Computed values

- copper alloyed with 0.185% zirconium and having 75 nm grains with Σ5(310) boundaries: PBE activation and segregation energies in a Korhonen-type stress, solute and void model log10(lifetime in hrs) 6.36